DFT results

| Compound | Symmetry | System | Theory | Remark | Result |
|---|---|---|---|---|---|
| Ti3Pt2PdIn2Al | Amm2 | - | HSE06 | - | calculated energy band gap 0.0 eV |
| TaPO5 | P4/nmm | - | HSE06 | - | calculated energy band gap 5.5 eV |
| gallium carbide Ga2C | P6_3/mmc | - | PBEsol | - | formation energy per atom 0.5 eV per atom |
| strontium iridium gallium germanide Sr2Ir2GaGe | P4mm | - | PBEsol | - | density of states within about 0.2 eV of the Fermi energy 0.511 states/eV per atom; VRH shear modulus G 37.92 GPa; VRH-averaged elastic modulus E 91.46 GPa; elastic tensor component C11 151.3 GPa; elastic tensor component C12 42.34 GPa; elastic tensor component C13 27.51 GPa |
| Hg2ZnSeTe2 | I-4m2 | - | PBEsol | - | lowest ω_opt(Γ) (< 0 if imaginary) 23.62 cm-1 |
| rubidium yttrium sulfide RbYS2 | R-3m | at a pressure of 0.5 GPa | PBEsol | without LO-TO splitting | maximum zone-center phonon frequency (no LO-TO splitting) 271 cm-1 |
| indium antimonide InSb | - | ε_biax = +1.5% in the (111) plane | PET-OMat-S (machine-learned potential) | - | E(ε) − E(0) 3.546 meV atom⁻¹; avg. in-plane stress (+ = tension) 1.009 GPa |
| Ga3AsSb2 | Imm2 | lattice fixed to that of In3AsSb2 | HSE06 | - | calculated energy band gap 0.0 eV |
| CsVOBr3Cl | P1 | - | r2SCAN+D3(BJ)-ATM | doubtful | average electron effective mass 4.02 mₑ |
| Mg3BN3 | P4/mmm | - | r2SCAN+SOC | - | average electron effective mass 0.30 mₑ |
| indium cadmium fluoride InCdF3 | Pm-3m | - | GW (G0W0@r2SCAN) | - | calculated energy band gap 5.5 eV |
| hafnium gallium silicide Hf4Ga3Si5 | Cm | - | r2SCAN | - | density 8.781 g/cm^3; average nearest-neighbor distance ⟨d_NN⟩ 2.603 Å; cell length a 7.460 Å; cell length b 7.460 Å; unit-cell parameter c 7.465 Å; conventional unit-cell parameter β 104.5 degrees |